Computed values

compound & space group & case & method & result \\
\hline
tetragonal Hf3 Si2 & P4/mbm, no. 127 & Fe atom occupying a Hf lattice site (FeHf) (6-fold site), 1 in 18 & HSE06 & ΔE$_{sub}$ 2.35 eV \\
tetragonal Ba3 O5 Si1 & I4/mcm, no. 140 & Au atom occupying a Si lattice site (AuSi), 1 in 4 & r2SCAN & unit-cell edge length a 7.308 Å; c 11.68 Å; average nearest-neighbor distance at the 4-coordinate dopant site 1.981 Å; volume change per atom 3.896 % \\
LaYInGa & P4mm & neutral In-on-La antisite, 32-atom cell & r2SCAN+D3(BJ)-ATM+SOC & near-Fermi-level density of states (DOS, window half-width ≈ 0.4 eV) 0.570 states/eV per atom \\
trigonal Br1 Cl2 Cs3(10-10) surface & P-3m1, no. 164 & 12.8 Å film & r2SCAN & VBM depth below vacuum 5.31 eV \\